crystal & space group & functional & conduction-band effective mass [m_0] \\
\hline
As₂Cd₂O₇ & C2/c, no. 15 & r2SCAN+rVV10 & 0.30 \\